HSE06 on r2SCAN geometries run on reduced-density amorphous InGaZnO₄ (ρ = 5.53 g cm⁻³), O atom (bonded to 3 Ga at 1.88 to 1.93 Å), defect-free quenched configuration #7 (remark: such values missed their lab check; a learned potential made the glass) finished: quadrupole coupling C_Q of ¹⁷O = 5.34 MHz